DFT results

compound; space group; theory; reflectivity for light of wavelength 450 nm [%]; reflectivity for light of wavelength 550 nm [%]; reflectivity for light of wavelength 633 nm [%]; reflectivity for light of wavelength 650 nm [%]
Zr12TiZn3; P4/mmm; DFT (r2SCAN); 56; 59; 62; 63
ScTi2Ir3; P4/mmm; DFT (r2SCAN); 52; 55; 57; 57
SrMg11Cu; C2/m; DFT (r2SCAN); 82; 82; 81; 81
LaMg2Ge2; I4/mmm; DFT (r2SCAN); 48; 53; 53; 53
Sr2Au7Sb; P-4m2; DFT (r2SCAN); 46; 53; 62; 62
Y8Pt3Te4S; R-3m; r²SCAN+rVV10; 32; 27; 20; 19
Ba5Rh2Ag; I4/mcm; DFT (r2SCAN); 52; 49; 53; 52
ScMg3Au12; P4/mmm; DFT (r2SCAN); 50; 64; 75; 77
VNi6Pt; P-6m2; DFT (r2SCAN); 65; 67; 67; 67
V4AuC2As; P-6m2; DFT (r2SCAN); 52; 60; 58; 58
Rh2NbGa; I4/mmm; DFT (r2SCAN); 55; 53; 52; 52
TaRu5; Cmmm; DFT (r2SCAN); 67; 65; 67; 67
Ru3Sn7; Im-3m; DFT (r2SCAN); 52; 46; 38; 38
TiCoIrGe; I-4m2; DFT (r2SCAN); 55; 55; 56; 56
VS2; R-3m; r²SCAN+rVV10; 30; 45; 43; 42
Y6Sb3AsS2; C2/m; r²SCAN+rVV10; 35; 31; 32; 32